Calculations on Fe$_{14}$CoNi (No. 65) (-1% biaxial strain in the (001) plane) with SevenNet-0 (machine-learned potential) yield a V/N of 11.5 Å^3/atom.